Task: estimate the r2SCAN+SOC result for neutral hydrogen in an interstitial position in ordered Zr0.75Ti0.25N [Cmmm] (32-atom supercell, referenced to the pure elements).
Answer: defect formation enthalpy ΔHf 1.42 eV

Task: estimate the MACE-MPA-0 (machine-learned potential) result for a neutral Sb vacancy (next to 8 Ti and 2 V) in Ti10VSb5 [C2] (32-atom cell, from the pure elements).
Answer: defect formation enthalpy ΔHf 3.61 eV

Task: estimate the r2SCAN+SOC result for a neutral palladium-site vacancy (8-fold site) in Ti3Pd4 [R-3] (28-atom cell, Ti-rich growth conditions).
Answer: defect formation enthalpy ΔHf 0.50 eV

Q: What does MACE-MPA-0 (machine-learned potential) give for a neutral tellurium-site vacancy (4-fold site) in Sc3Te4 [Cmmm] (28-atom cell, Sc-rich growth conditions)?
A: The defect formation enthalpy ΔHf is 0.95 eV.

Q: What does PBEsol give for a neutral lanthanum-site vacancy (next to 2 Pd and 1 Pt) in La8PtPd5 [I-4] (28-atom supercell, referenced to the pure elements)?
A: The defect formation enthalpy ΔHf is 1.85 eV.

Task: estimate the MACE-MPA-0 (machine-learned potential) result for a neutral gallium-site vacancy (site 6 of 8) in ordered GaP0.375As0.625 [Cm] (32-atom supercell, referenced to the pure elements).
Answer: defect formation enthalpy ΔHf 2.53 eV

Task: estimate the HSE06 result for a neutral cobalt-on-nickel antisite in Co5Ni2Al5 [C2] (36-atom supercell, referenced to the pure elements) (remark: doubtful: it includes the strain energy of another functional's geometry).
Answer: defect formation enthalpy ΔHf -0.11 eV

Task: estimate the PBEsol result for a neutral tin-on-zinc antisite in RuZnSn4 [I4/mcm] (24-atom supercell, referenced to the pure elements).
Answer: defect formation enthalpy ΔHf 1.32 eV

Q: What does HSE06 give for a neutral germanium-site vacancy in KLaGeS4 [P2_1] (28-atom supercell, referenced to the pure elements)?
A: The defect formation enthalpy ΔHf is 3.67 eV.

Q: What does r2SCAN+rVV10 give for a neutral F interstitial in Ca6FeN5 [P63/mcm] (24-atom cell, from the pure elements)?
A: The defect formation enthalpy ΔHf is -4.53 eV.

Q: What does SevenNet-l3i5 (machine-learned potential) give for a neutral hafnium-on-rhodium antisite in Hf3Rh3Ni2B [P-62m] (27-atom supercell, referenced to the pure elements)?
A: The defect formation enthalpy ΔHf is 1.50 eV.

Q: What does SevenNet-l3i5 (machine-learned potential) give for a neutral cobalt-on-antimony antisite in CoNiInSb [Pmma] (32-atom supercell, referenced to the pure elements)?
A: The defect formation enthalpy ΔHf is 2.29 eV.